Calculated properties

(001)-oriented polar orthorhombic HfO₂ (space group Pca2_1) between short-circuited (110)-oriented molybdenum electrodes (8 cation planes thick, bcc Mo strained to fit the film, abrupt single-domain model, polarization counted from cubic fluorite, with 1 O removed for each outermost cation at its top interface, polarized away from the top interface) was studied in r²SCAN+rVV10 (remark: not checked against measurements), where its E_⊥ in the film (normal to the film plane, negative if opposing P) equals 4.2 MV/cm.
Within r²SCAN, vacant O site near the boundary between Al₂SiO₅ and GaN(0001) (4.0 Å into the amorphous Al2SiO5 from interface 1, the Ga face, (0001), of GaN against Al2SiO5, at a site bonded to 2 Al + 1 Si) (remark: one site in one model; shallow levels aren't counted; a nearby site is lower; a lower state of another sort isn't counted; includes a wider rearrangement of the stack; a lower structure may be missing) is found to have a stable charge state q at E_F = E_V (GaN) of 2 e and a stable charge q at the GaN conduction-band edge Fermi level position of 0.00 e.
Within HSE06 on r²SCAN geometries, an O atom (bonded to 1 In, 2 Ga and 1 Zn; 2.79 Å from the defect) at an O vacancy holding one H (charge +1; as H on metal; the missing O was bonded to 1 In and 2 Ga; nearest metals Ga at 1.8 Å, In at 2.3 Å, Zn at 2.8 Å, Zn at 2.8 Å and Zn at 3.1 Å) in amorphous In-Ga-Zn-O (In:Ga:Zn = 1:2:1) (remark: such values missed their lab check; a learned potential made the glass) is found to have a C_Q (e²qQ/h) of ¹⁷O of 2.48 MHz.
Tc on Mg's site in MgO (space group Fm-3m) (charge +1, spin 1, about D4h symmetry, nucleus: O with 1 Tc at 2.05 Å and 5 Mg at 2.14 to 2.19 Å, 2.05 Å from the atom with the most spin, mean of 2 alike) was studied in r²SCAN on HSE06 geometries (remark: in a test radical the isotropic part was over 25% off the all-electron value), where its isotropic ¹⁷O hyperfine constant A_iso equals -6.95 MHz and its uniaxial hyperfine constant b of the oxygen-17 nucleus (A∥ = a + 2b) equals 3.94 MHz.
Within LAK on r²SCAN geometries, MgZnO2 (Pmc21) with Zr on 3.12% of the Mg sites (6.6×10²⁰ cm⁻³) (ordered alloy, periodic array of neutral dopants, at the undoped r2SCAN lattice, no spin-orbit coupling) (remark: not checked against measurements) is found to have an E_F − E_C (rigid-band approximation, undoped host at the same electron concentration) of 1.084 eV and a DOS(E_F) of the pristine host under equivalent rigid-band electron doping of 2.3e+21 per eV per cm³.
o-ZrO₂ (Pca2₁, polar) ((101) film at -2% biaxial strain, uniform polarization reversal through the tetragonal structure) was studied in r²SCAN+rVV10, where its anion switching displacement relative to the cations (mean) equals 0.610 Å and its Z* of an anion averaged over its travel equals -1.99 e.
R3m-phase InGaZnO₄ doped on the Zn site at Sn/(Sn + Zn) = 25 at.% (3.1×10²¹ Sn atoms/cm³) (crystal with Ga and Zn in separate layers, periodic array of neutral dopants, at the undoped r2SCAN lattice, site symmetry m) was studied in r²SCAN (remark: not checked against measurements; the host is distorted throughout the cell; another form is close in energy, and other methods may prefer it), where its average Sn nearest-neighbor distance equals 2.188 Å, its distance from Sn to its closest neighboring atom equals 2.118 Å, its length of the longest bond between tin and its nearest neighbours equals 2.353 Å, its displacement of the Sn atom from its ideal lattice site equals 0.27 Å, its ⟨d_NN⟩ of the replaced atom in the pure host equals 1.987 Å and its mean linear strain ε_lin if the fixed-cell constraint were released equals 1.083 %.
Within ωB97X-D3(BJ), the product complex of the gas-phase protolysis Pt(MeCp)(CH3)3 + CH3CH2OH → Pt(CH3CH2O)(CH3)3 + MeCpH (singlet; MeCpH: 1-methylcyclopentadiene) is found to have an interatomic distance R(Pt-C) for the bond cleaved during the reaction of 2.45 Å, a MBO(Pt–C) for the bond broken during the reaction of 0.50, an interatomic distance R(H-O) for the bond cleaved during the reaction of 4.55 Å, a MBO(H–O) for the bond broken during the reaction of 0.00, a Pt–O separation for the bond created by the reaction of 2.01 Å and a Mayer bond order of the new Pt–O bond made by the reaction of 0.63.
thermal ALD of TiSi on Si-terminated TiSi(210) (axes b < c < a) from TiCpCl3, then SiCl4, then H2 (doses: 10 Pa for 2 s then 100 Pa for 10 s then 100 Pa for 10 s, with 5 s purges) was studied in a mean-field microkinetic model on optB88-vdW//rev-vdW-DF2 (worse than guessing on published processes) (remark: this model missed its lab check; the model has no sink for the precursor's carbon, so any that stays limits growth; some by-products' volatility is assumed; no growth of TiSi, with solid TiC favoured; that may be false, as this functional puts deposition too far uphill; the amount may depend on the film's assumed reach; the cycles swing, perhaps falsely, and their mean is taken), where its net growth per cycle (GPC) of Si at 400 °C equals -0.063 atoms/nm² and its net growth per cycle (GPC) of Ti at 400 °C equals -0.063 atoms/nm².
Within r²SCAN+rVV10//rev-vdW-DF2, the elementary step HCHO(ad) → CH₂(ad) + O(ad) on acac-modified Ru(0001) (ligand density 2.5 nm⁻²) (1.59 nm² cell, acac: acetylacetonate) (remark: not checked against measurements) is found to have a reaction energy E_rxn, non-interacting separate adsorbates of -1.10 eV.
a shorted capacitor of monoclinic (P21/c) ZrO₂ (001) between Ta-ended TaN(111) electrodes (8 cation planes thick, clamped to the polar phase's lattice, twofold axis a along the polar phase's long axis, rock-salt TaN strained to fit the film, abrupt single-domain model) was studied in LDA on r²SCAN+rVV10 geometries (remark: not checked against measurements; an electrode reconstructed in the reference capacitor), where its relative energy E_rel (reference: same electrode/film/electrode stack with a polar film) equals -34 meV per formula unit.
an extra Ge atom in porous organosilicate glass (SiCOH) with two methyl groups to three Si (charge 0, mean over cells' lowest sites) was studied in r²SCAN+rVV10 on r²SCAN geometries (remark: not checked against measurements; the glass is a bond-switching model), where its incorporation energy with respect to bulk Ge equals 1.77 eV and its solution energy relative to an isolated Ge atom equals -2.29 eV.
Ga_Hf near the a-HfO₂/a-InGa₃Zn₂O₈ interface (1.7 Å into the amorphous HfO2 from interface 1, at a site bonded to 5 O, Fermi level at the VBM of amorphous InGa3Zn2O8, against α-Ga and hcp Hf) was studied in HSE (remark: one site in one model; a hybrid's energy for a metal is a doubtful reference; not checked against measurements), where its formation energy of the defect with charge q = 0 equals 6.95 eV and its formation energy of the defect with charge q = -1 equals 8.00 eV.
Within r²SCAN, the fcc Cu Σ19(331)[11̄0] STGB containing a solute W atom (substituting for Cu 3.5 Å from the boundary plane, one solute atom per 1.11 nm²) (remark: this method missed its lab check) is found to have a segregation energy ΔE_seg from a bulk Cu substitutional site (negative if bound) of 0.05 eV.
The recoil ejection of SiF from the surface of F-modified H-Si(110) (originally one H on each top Si, 4.8 F/nm² in place of H) (kick along the outward normal to the group SiF as a whole, which has 3 Si-Si bonds to the surface and whose Si lies 1.29 Å below the highest atom, 1.25 nm² cell at 0 K) was studied in r²SCAN (remark: Bader's method divides the host's own bonds unreliably), where its atoms-in-molecules (AIM) charge on the kicked Si before the impulse equals 0.88 e and its mean Bader charge on the bonded Si neighbors before the kick equals 0.37 e.
Within PBEsol on HSE06 geometries, a Ca substitutional on Al in corundum (Al₂O₃) (charge 0, spin 1/2, about C1 symmetry, nucleus: Al with 6 O at 1.84 to 2.00 Å, 1.87 Å from the atom with the most spin) (remark: the sign means little, as η is near 1) is found to have a quadrupole coupling constant C_Q(²⁷Al) of -2.20 MHz.
Within HSE06 on r²SCAN geometries, a Ga atom (bonded to 4 O; 3.61 Å from the defect) at an O vacancy holding one H (charge -1; as H on metal; the missing O was bonded to 2 Ga; nearest metals Ga at 1.4 Å, Ga at 1.7 Å, Ga at 2.6 Å, In at 2.9 Å and In at 3.5 Å) in a-InGaO (In:Ga = 1:2) (remark: such values missed their lab check; a learned potential made the glass; metals trap two of the electrons, and in HSE06 such forms are almost never as stable as charge +1) is found to have a ⁷¹Ga quadrupolar coupling constant C_Q of 14.8 MHz.
Within r²SCAN, a Zn atom (bonded to 4 O; 3.39 Å from the defect) at an O vacancy holding one H (charge -1; as H on metal; the missing O was bonded to 1 Ga and 2 Zn; nearest metals Zn at 1.4 Å, Ga at 1.6 Å, Zn at 2.3 Å, Zn at 3.2 Å and Zn at 3.3 Å) in a-GaZnO (Ga:Zn = 1:2) (remark: such values missed their lab check; a learned potential made the glass; metals trap two of the electrons, and in HSE06 such forms are almost never as stable as charge +1) is found to have a C_Q (e²qQ/h) of ⁶⁷Zn of 39.0 MHz and an EFG tensor asymmetry of 0.87.
An O atom (bonded to 4 In; 3.32 Å from the defect) at interstitial H (charge +1; as a hydroxyl; nearest metals Zn at 2.5 Å, In at 2.6 Å, In at 2.7 Å, In at 2.9 Å and In at 3.1 Å) in a-InZnO (In:Zn = 5:1) was studied in r²SCAN (remark: such values missed their lab check; a learned potential made the glass), where its C_Q (e²qQ/h) of ¹⁷O equals -2.06 MHz and its EFG tensor asymmetry equals 0.76.
Within PBEsol on HSE06 geometries, a complex of a C substitutional on O and the Na interstitial in alpha-quartz SiO₂ (space group #154) (charge 0, spin 1/2, about C1 symmetry, nucleus: Si with 3 O at 1.61 to 1.62 Å and 1 C at 1.82 Å, 1.82 Å from the atom with the most spin) (remark: the isotropic part lacks core polarization) is found to have an isotropic HFCC of ²⁹Si of 39.7 MHz and an anisotropic HF interaction constant b for ²⁹Si (defined by A∥ = a + 2b) of -1.18 MHz.
One triplet O2 molecule in Y₂O₃ in non-crystalline form was studied in r²SCAN on r²SCAN+rVV10 geometries (remark: not checked against measurements; a learned potential made the glass; the search can miss sites where the gas takes an electron or reacts; for the intact gas, which may also react with the glass; may be too low, as a cell with no path isn't counted; in some cells the gas reacts beyond the saddle, or the gas is partly an ion, which semilocal DFT favours, or some of the gas's spin passes to the glass, or a lower path may be missing, or counted from a lower form of the glass, or the top is approximate, as no saddle converged, or one of the path's saddles is unconfirmed, so the barrier may be too low, or the barrier is only a lower bound for its path), where its overall diffusion barrier along the optimal minimum-energy path (MEP) through the glass, referenced to the lowest-energy site (3-cell median) equals 2.10 eV.
Within rev-vdW-DF2 on r²SCAN+rVV10 geometries, one H2O molecule in SnO₂ in non-crystalline form (remark: not checked against measurements; a learned potential made the glass; for the intact gas, which may also react with the glass) is found to have a binding energy at the deepest site in the host (free gas as zero, negative if bound, median across 5 cells) of -0.46 eV.
Within RPBE//r²SCAN+rVV10, the reaction H2 → H* + H* (dissociative adsorption) on bare monoclinic WO3(001) (1.08 nm² cell) (remark: not checked against measurements) is found to have a precursor-state adsorption energy before reaction (negative = bound) of 0.09 eV and a ΔE_rxn from the separated reactants to the product of 1.44 eV.
Within HSE, a W substitutional on Ga in InGaZnO₄ (space group #10) (Ga and Zn ordered in rows, charge +1, spin 1, about Cs symmetry, nucleus: Zn with 4 O at 1.95 to 2.03 Å, 3.24 Å from the atom with the most spin, mean of 2 alike) (remark: the isotropic part lacks core polarization) is found to have an isotropic hyperfine coupling constant of ⁶⁷Zn of 6.79 MHz and a ⁶⁷Zn anisotropic hyperfine constant b (A∥ = a + 2b) of 0.18 MHz.